Calculated properties

We ran r2SCAN+rVV10 on one Ne atom in amorphous Nb2O5 (at one cell's lowest site, centred 2.61 Å from the nearest atom of the undisturbed glass, closest contact Ne to O 2.67 Å, at rest) (remark: a learned potential made the glass) and found that its atoms-in-molecules (AIM) charge on neon is -0.03 e, its greatest distance moved by any atom of the glass is 0.07 Å and its strain energy of the glass network is 0.02 eV.